First-principles data

Calculations on YNi2InO7(112) [Imma] (NSP calculation) with r²SCAN+U (remark: may be polar) yield a surface energy of 1.70 J/m².
Calculations on the (131) surface of In2TiSe5 [C2/m] with r2SCAN (remark: perhaps lowered by a distortion) yield a surface energy of 0.23 J/m².